ScI3 [R-3]
functional: r²SCAN+D3(BJ)
wavenumber of the lowest-lying optical phonon at the Brillouin zone centre (negative if imaginary): 44.82 cm^-1

scheelite-type YVO₄ [I4₁/a], (100) biaxial strain, ε = -3%
functional: GGA-PBEsol
wavenumber of the lowest-lying optical phonon at the Brillouin zone centre (negative if imaginary): 146.5 cm^-1
average high-frequency dielectric constant: 5.215
n_∞ (orientational average): 2.284
measured: unstrained YVO4 (I41/amd): refractive index = 1.97 (at 800 nm)

TiPd₂ [I4/mmm]
functional: AM05
wavenumber of the lowest-lying optical phonon at the Brillouin zone centre (negative if imaginary): 143.8 cm^-1

GeS₂ [P3₁21], +1.5% biaxial strain parallel to (0001), zero out-of-plane strain
functional: HISS
wavenumber of the lowest-lying optical phonon at the Brillouin zone centre (negative if imaginary): 50.05 cm^-1

Cd₄SSe₂Te [R3m], +2% biaxial strain parallel to (101̄0), zero out-of-plane strain
functional: r²SCAN
wavenumber of the lowest-lying optical phonon at the Brillouin zone centre (negative if imaginary): 26.56 cm^-1

BaSiTeO₆ [P6̄c2]
functional: GGA-PBEsol
wavenumber of the lowest-lying optical phonon at the Brillouin zone centre (negative if imaginary): 59.67 cm^-1
average high-frequency dielectric constant: 3.478
n_∞ (orientational average): 1.865
extraordinary minus ordinary refractive index: -0.120

AlW₄ [I4/m]
functional: HSE06
wavenumber of the lowest-lying optical phonon at the Brillouin zone centre (negative if imaginary): 155.0 cm^-1

MgZr₃N [Pmmm], at a pressure of 4 GPa
functional: r²SCAN
wavenumber of the lowest-lying optical phonon at the Brillouin zone centre (negative if imaginary): 135.7 cm^-1

RuPt [P4/mmm]
functional: LDA
wavenumber of the lowest-lying optical phonon at the Brillouin zone centre (negative if imaginary): 169.0 cm^-1

GdSnN [P4/nmm], at a pressure of 2 GPa
functional: HSEsol
wavenumber of the lowest-lying optical phonon at the Brillouin zone centre (negative if imaginary): 30.13 cm^-1

Co₂PtNiAlSi [I2₁2₁2₁], (100) biaxial strain, ε = -1%
functional: PET-OMAD-S (machine-learned potential)
wavenumber of the lowest-lying optical phonon at the Brillouin zone centre (negative if imaginary): 85.07 cm^-1

Na₂AcYS₄ [P2/m], at a pressure of 1.5 GPa
functional: GGA-PBEsol
wavenumber of the lowest-lying optical phonon at the Brillouin zone centre (negative if imaginary): 59.85 cm^-1

RbCdTlCl₆ [P312], at the lattice parameters of CsCdTlCl₆
functional: PET-MAD-S 1.6 (machine-learned potential)
wavenumber of the lowest-lying optical phonon at the Brillouin zone centre (negative if imaginary): 51.43 cm^-1

ZrS2 [R-3m]
functional: rVV10
wavenumber of the lowest-lying optical phonon at the Brillouin zone centre (negative if imaginary): 23.73 cm^-1

Mg₂SiO₄ [Fddd]
functional: GGA-PBEsol
wavenumber of the lowest-lying optical phonon at the Brillouin zone centre (negative if imaginary): 82.88 cm^-1

ZrTi₂Te₆ [P3̄1m]
functional: r²SCAN+D3(BJ)
wavenumber of the lowest-lying optical phonon at the Brillouin zone centre (negative if imaginary): 74.21 cm^-1

Pd₃Cu [Pmm2]
functional: PET-OMAD-S (machine-learned potential)
wavenumber of the lowest-lying optical phonon at the Brillouin zone centre (negative if imaginary): 83.45 cm^-1

TiCu2Al [Fm-3m], +2% biaxial strain in the (110) plane
functional: r²SCAN
wavenumber of the lowest-lying optical phonon at the Brillouin zone centre (negative if imaginary): 124.5 cm^-1

Ti₃CuRh₂ [P4/mmm]
functional: PET-OMat-S (machine-learned potential)
wavenumber of the lowest-lying optical phonon at the Brillouin zone centre (negative if imaginary): 85.48 cm^-1

Cd₆ZnSe₇ [R3m]
functional: PET-OMat-S (machine-learned potential)
wavenumber of the lowest-lying optical phonon at the Brillouin zone centre (negative if imaginary): 19.55 cm^-1
κ_l,avg (300 K): 4.685 W/(m K)
lattice thermal conductivity perpendicular to the c axis at 300 K: 4.452 W/(m K)
κ_ph ∥ c at 300 K: 5.152 W/(m K)
isotropic average of the lattice thermal conductivity tensor at 300 K in the absence of isotopic disorder: 4.763 W/(m K)

TiCr₂ [Fd3̄m], +2.25% [001]/[110] shear strain
functional: GGA-PBEsol
wavenumber of the lowest-lying optical phonon at the Brillouin zone centre (negative if imaginary): 233.3 cm^-1

Heusler TiCo₂Ge
functional: GGA-PBEsol
wavenumber of the lowest-lying optical phonon at the Brillouin zone centre (negative if imaginary): 215.1 cm^-1

Sr3Bi2 [P-3m1]
functional: r²SCAN
wavenumber of the lowest-lying optical phonon at the Brillouin zone centre (negative if imaginary): 55.95 cm^-1

In3Ga3AlSb7 [R3m]
functional: SevenNet-l3i5 (machine-learned potential)
wavenumber of the lowest-lying optical phonon at the Brillouin zone centre (negative if imaginary): 18.39 cm^-1

GaPSSe3 [P1]
functional: PET-OMat-S+D3(BJ) (machine-learned potential)
wavenumber of the lowest-lying optical phonon at the Brillouin zone centre (negative if imaginary): 60.07 cm^-1

RuAl₅ [Pmmm]
functional: optPBE-vdW
wavenumber of the lowest-lying optical phonon at the Brillouin zone centre (negative if imaginary): 125.2 cm^-1

MnCo₅ [P6̄2m]
functional: MEAM (force field)
wavenumber of the lowest-lying optical phonon at the Brillouin zone centre (negative if imaginary): 148.5 cm^-1

K₂GeH₆ [Fm3̄m]
functional: LDA
wavenumber of the lowest-lying optical phonon at the Brillouin zone centre (negative if imaginary): 142.8 cm^-1

L21 MnNi₂Ga
functional: N12
wavenumber of the lowest-lying optical phonon at the Brillouin zone centre (negative if imaginary): 157.8 cm^-1

MgGeN2 [I-42d]
functional: PET-OMat-S (machine-learned potential)
wavenumber of the lowest-lying optical phonon at the Brillouin zone centre (negative if imaginary): 245.3 cm^-1
κ_l,avg (300 K): 51.80 W/(m K)
lattice thermal conductivity perpendicular to the c axis at 300 K: 51.95 W/(m K)
κ_ph ∥ c at 300 K: 51.50 W/(m K)
isotropic average of the lattice thermal conductivity tensor at 300 K in the absence of isotopic disorder: 57.10 W/(m K)

MgPd₂Ga [P4/mmm]
functional: r²SCAN
remark: doubtful: it relaxed to a cell whose proportions differ from the given one's by over 8%
wavenumber of the lowest-lying optical phonon at the Brillouin zone centre (negative if imaginary): 91.00 cm^-1

Ba₂SrLa₃Ca₆ [I4mm], (110) biaxial strain, ε = -1.5%
functional: r²SCAN
wavenumber of the lowest-lying optical phonon at the Brillouin zone centre (negative if imaginary): 42.44 cm^-1